First-principles data

According to DFT (PBEsol), BaCaGe4O10 (space group P1) has a bulk elastic modulus of 115 GPa.

According to HSE06 hybrid DFT, monoclinic LuScAu2O6 (space group P2/m) ((100) plane strained biaxially by +4.5%) has a cell volume per atom of 14 Å3/atom.

At the PBEsol+DMFT level, Mn2FeGe (space group F-43m) shows a largest screened d-shell local moment in the paramagnetic phase of 2.494 μ_B and a largest unscreened (instantaneous) d-shell local moment of 2.885 μ_B.

At the r2SCAN meta-GGA level, Mg2CdZn2Se5 (space group R3m) (+1.5% biaxial strain in the (0001) plane) shows a perpendicular strain ε⊥ along the (0001) normal of -1.069 %.